1. tetragonal LaNi2Si2N (space group I4/mmm): r²SCAN ε_2 at 0.5 eV excluding the intraband (Drude) term 25, ε_2 at 0.75 eV excluding the intraband (Drude) term 29, ε_2 at 1 eV excluding the intraband (Drude) term 31, ε_2 at 1.25 eV excluding the intraband (Drude) term 13, ε_2 at 1.5 eV excluding the intraband (Drude) term 9.2, ε_2 at 2 eV excluding the intraband (Drude) term 7.5
2. monoclinic La2RuZn6 (space group C2/m): r²SCAN small-sphere absorption in water over the 400–700 nm range 16 μm²/μm³, small-sphere absorption in water over the 700–1350 nm range 4.4 μm²/μm³
3. C10H10Br2O6 (space group Cc): r²SCAN+rVV10 average volume of carbon atoms by Bader partitioning 7.3 Å³, average volume of hydrogen atoms by Bader partitioning 5.6 Å³, average volume of oxygen atoms by Bader partitioning 16.3 Å³, average volume of bromine atoms by Bader partitioning 34.7 Å³
4. orthorhombic NbAs (space group Pnma): r²SCAN DOS(E_F) 0.36 per eV per atom
5. rhombohedral Ta5W2 (space group R-3m): r²SCAN Fermi-level density of states g(E_F) in the presence of SOC 0.96 per eV per atom, spin-orbit-corrected cohesive energy E_coh 7.60 eV atom⁻¹
6. tetragonal CoNi2InN (space group P4/mmm): r²SCAN volume scaling exponent of the magnetic moment 1.69, bulk modulus B 197 GPa
7. tetragonal WFe2Ni (space group P4/mmm): r²SCAN net spin moment 0.51 Bohr magnetons per atom
8. orthorhombic Ba2SrIr (space group Immm): r²SCAN+rVV10 elastic stiffness constant C44 6.9 GPa, elastic stiffness constant C55 5.9 GPa, elastic stiffness constant C66 11.5 GPa